Computed values

GGA-PBE run on Hf3Zr3N4 (C2/m, #12) finished: formation energy from the elements = -1.5 eV per atom